{"formula": "MoOF4 on Si-precovered Mo(110) (10.7 Si/nm²)", "case": "surface cell area 1.12 nm²", "xc": "rev-vdW-DF2", "shortest adsorbate-to-substrate F–Si bond distance [Å]": 1.70, "longest Mo–F bond in the adsorbed species [Å]": 2.23, "r(Mo–O) within the adsorbate [Å]": 1.67}